Calculations on LiBaGaP2 (I-4m2, tetragonal) with MACE-MPA-0 (machine-learned potential) yield a lowest zone-centre optic mode frequency (negative when imaginary) of 51.11 cm-1.